C10H14MnN8O2 [P-1] / r2SCAN+rVV10 / elastic constant C45 1.1 GPa / elastic constant C46 -1.6 GPa / elastic constant C56 2.4 GPa
Ca5Sn2N6 [C2/m] / r2SCAN / elastic constant C44 28.0 GPa / elastic constant C55 40.5 GPa / elastic constant C66 30.3 GPa / elastic constant C15 13.6 GPa / elastic constant C25 -8.4 GPa / elastic constant C35 11.0 GPa
BaLaCuS3 [Cmcm] / r2SCAN+rVV10 / elastic constant C44 4.3 GPa / elastic constant C55 34.0 GPa / elastic constant C66 40.5 GPa
Ag3GeSe2S2 [C2] / r2SCAN / elastic constant C11 78.8 GPa / elastic constant C12 53.1 GPa / elastic constant C13 44.8 GPa / elastic constant C22 63.6 GPa / elastic constant C23 51.8 GPa / elastic constant C33 69.2 GPa
Sr3AgN [Pm-3m] / r2SCAN+rVV10 / elastic constant C11 85.9 GPa / elastic constant C12 20.2 GPa / elastic constant C44 18.9 GPa
La8RhIn2 [C2/m] / r2SCAN / elastic constant C46 1.8 GPa
MnZn5 [Cm] / r2SCAN / elastic constant C11 155 GPa / elastic constant C12 56.7 GPa / elastic constant C13 68.1 GPa / elastic constant C22 127 GPa / elastic constant C23 68.0 GPa / elastic constant C33 141 GPa
C6H4O2N2 [P-1] / r2SCAN+rVV10 / elastic constant C45 0.9 GPa / elastic constant C46 0.2 GPa / elastic constant C56 4.8 GPa
VW3(PO4)6 [P1] / r2SCAN+U / elastic constant C44 53.8 GPa / elastic constant C55 57.1 GPa / elastic constant C66 51.0 GPa / elastic constant C14 15.2 GPa / elastic constant C15 3.4 GPa / elastic constant C16 4.1 GPa
Ac2PH2Cl [P-3m1] / r2SCAN / elastic constant C11 132 GPa / elastic constant C12 35.1 GPa / elastic constant C13 32.0 GPa / elastic constant C33 66.1 GPa / elastic constant C44 39.4 GPa / elastic constant C14 -8.9 GPa
cristobalite-like GeSe2 [I-42d] / r2SCAN+rVV10 / elastic constant C11 42.4 GPa / elastic constant C12 0.9 GPa / elastic constant C13 25.7 GPa / elastic constant C33 42.0 GPa / elastic constant C44 27.9 GPa / elastic constant C66 11.4 GPa
Ca5Ag4 [C2/m] / r2SCAN / elastic constant C46 1.7 GPa